Calculated properties

DD-PBE0 on HSE06 geometries run on monoclinic HfO2 in P21/c, no. 14, Si_Hf–Ti_Hf center, charge -1, spin 1/2, about C1 symmetry, nucleus: O with 1 Si at 1.65 Å, 1 Ti at 2.02 Å and 1 Hf at 2.08 Å, 2.02 Å from the atom with the most spin finished: ¹⁷O A_iso = 2.64 MHz, uniaxial hyperfine constant b of the oxygen-17 nucleus (A∥ = a + 2b) = -1.16 MHz, ¹⁷O C_Q = 2.00 MHz, net spin within the atom's Voronoi cell = 0.007 electrons